Formula; System; Functional; Remark; Most stable charge state over the full Si bandgap [e]
a Si dangling bond (backed by three O) with Sb in place of the Si near the interface of SiO2 on Si(110); 4.3 Å into the amorphous SiO2 from interface 2; HISS; "one site in one model; shallow levels aren't counted"; 0.00
interstitial O atom near the interface of an Al2O3 layer on Si(001); 0.7 Å into the Si from interface 2, the lower (001) face of Si against Al2O3, bonded to 2 Si at charge 0; HSE06; "one site in one model; shallow levels aren't counted"; 0.00